Co$_{3}$Pt$_{7}$ (C2/m)
functional: AM05
remark: doubtful: it includes the strain energy of another functional's geometry
ΔH$_{f}$: -0.05 eV atom⁻¹

Sn$_{6}$Te$_{5}$Se (C2/m)
functional: PBEsol
ΔH$_{f}$: -0.31 eV atom⁻¹

SnAg$_{3}$Au$_{3}$In$_{5}$ (P3m1)
functional: PET-OMat-S (machine-learned potential)
ΔH$_{f}$: -0.08 eV atom⁻¹

La$_{5}$Zn$_{2}$Sn (I4/mcm)
functional: SCAN+rVV10
remark: doubtful: it includes the strain energy of another functional's geometry
ΔH$_{f}$: -0.46 eV atom⁻¹

LiSbO$_{3}$ (R$\bar{3}$c)
functional: r2SCAN
ΔH$_{f}$: -1.82 eV atom⁻¹

L12 AgCu$_{3}$
functional: HSE06
remark: doubtful: it includes the strain energy of another functional's geometry
ΔH$_{f}$: 0.08 eV atom⁻¹

Ta3Ru2CN4 (P3m1)
functional: WC
ΔH$_{f}$: -0.58 eV atom⁻¹

Tl4CdHgTe4 (P2/m)
functional: LDA
remark: doubtful: it includes the strain energy of another functional's geometry
ΔH$_{f}$: -0.09 eV atom⁻¹

NbCr$_{5}$Mo$_{6}$ (Immm)
functional: HSE06
remark: doubtful: it includes the strain energy of another functional's geometry
ΔH$_{f}$: 0.48 eV atom⁻¹

Mg$_{2}$Ge$_{2}$SbPAs$_{2}$ (P1)
functional: r2SCAN
ΔH$_{f}$: -0.29 eV atom⁻¹

HfZrSiP (P$\bar{6}$m2)
functional: RPA@r2SCAN
ΔH$_{f}$: -0.96 eV atom⁻¹

Sr3Ca3Zn2 (P2/m)
functional: WC
remark: doubtful: it includes the strain energy of another functional's geometry
ΔH$_{f}$: -0.02 eV atom⁻¹

PuGa (Pm$\bar{3}$m)
functional: LDA
ΔH$_{f}$: -0.30 eV atom⁻¹

Hf$_{3}$VFe$_{4}$ (P4/mmm)
functional: WC
ΔH$_{f}$: -0.26 eV atom⁻¹

Sc$_{2}$GeN (P6$_{3}$/mmc)
functional: SCAN
remark: doubtful: it includes the strain energy of another functional's geometry
ΔH$_{f}$: -1.48 eV atom⁻¹

Ag$_{2}$CuAu$_{3}$ (P3m1)
functional: PET-MAD-S 1.6 (machine-learned potential)
ΔH$_{f}$: 0.02 eV atom⁻¹

K$_{2}$LiBi (Cmcm)
functional: r2SCAN
ΔH$_{f}$: -0.56 eV atom⁻¹

Mn$_{2}$Au$_{3}$Al (P4mm)
functional: mBEEF
remark: doubtful: it includes the strain energy of another functional's geometry
ΔH$_{f}$: -0.40 eV atom⁻¹

CuInTe$_{2}$ (Pmn2$_{1}$)
functional: HSE06
remark: doubtful: it includes the strain energy of another functional's geometry
ΔH$_{f}$: -0.37 eV atom⁻¹
measured: CuInTe2 (I-42d): formation enthalpy -107.1 kJ/mol, or -0.2775 eV/atom

SnPAs$_{2}$ (R3m)
functional: RPA@r2SCAN
remark: doubtful: it includes the strain energy of another functional's geometry
ΔH$_{f}$: 0.20 eV atom⁻¹

CoPd$_{2}$Zn (P4mm)
functional: PBEsol
ΔH$_{f}$: -0.13 eV atom⁻¹

ordered InTe$_{0.5}$S$_{0.5}$ (P4/mmm)
functional: r2SCAN
ΔH$_{f}$: -0.40 eV atom⁻¹

CuNiV$_{2}$O$_{7}$ (C2)
functional: PBE+U
ΔH$_{f}$: -1.89 eV atom⁻¹

Be2Si2P3As (C2)
functional: SCAN+rVV10
ΔH$_{f}$: -0.42 eV atom⁻¹

Cd$_{2}$GeSe$_{4}$ (P1)
functional: PBEsol
remark: doubtful: it relaxed to a cell whose proportions differ from the given one's by over 8%
ΔH$_{f}$: -0.35 eV atom⁻¹

NbVInC (P$\bar{3}$m1)
functional: RPA@r2SCAN
ΔH$_{f}$: -0.45 eV atom⁻¹

IrC$_{6}$N$_{6}$H$_{3}$ (P$\bar{3}$1m)
functional: PBEsol
ΔH$_{f}$: 0.20 eV atom⁻¹

Ag8Al3Ga3 (Pm), Pm order with 58% unlike pairs
functional: rMS-RPBEl
remark: doubtful: it includes the strain energy of another functional's geometry
ΔH$_{f}$: -0.06 eV atom⁻¹

Ti$_{4}$CrS$_{4}$ (I4/m)
functional: r2SCAN
ΔH$_{f}$: -1.33 eV atom⁻¹

SrAu$_{2}$F$_{12}$ (P$\bar{4}$m2)
functional: rev-vdW-DF2
ΔH$_{f}$: -1.54 eV atom⁻¹

TiCu$_{5}$Au$_{4}$ (C2/m)
functional: r2SCAN
ΔH$_{f}$: -0.13 eV atom⁻¹

Zn$_{6}$STe$_{5}$ (P3m1)
functional: rSCAN
remark: doubtful: it includes the strain energy of another functional's geometry
ΔH$_{f}$: -0.58 eV atom⁻¹